With r²SCAN+D3(BJ), we obtain for the point defect Ga_{Si} (site 5 of 5) in ordered TiSi0.875Ge0.125 (P2/m, No. 10) (1 out of 14) (remark: doubtful: it includes the strain energy of another functional's geometry) an energy of substitution of 0.08 eV.

With r²SCAN+rVV10, we obtain for the point defect Cr_{W} (site 1 of 3) in ordered WSe1.5Te0.5 (Cm, No. 8) (1 out of 8) (remark: doubtful) an energy of substitution of 0.75 eV.

With SevenNet-l3i5 (machine-learned potential), we obtain for the point defect Ag_{Pd} in Pd (palladium) (1 out of 27) an energy of substitution of -0.16 eV.

With MACE-MPA-0 (machine-learned potential), we obtain for the point defect P_{S} in ordered NiSe0.5S0.5 (P3m1, No. 156) (1 out of 9) an energy of substitution of -0.41 eV.